Compound	Space group	System	Method	Volume [Å³/atom]
PbBr2	Pnma	+2% uniaxial strain along [100]	r2SCAN+rVV10	36
Zn3CdTe4	No. 156	-	DFT (PBE)	31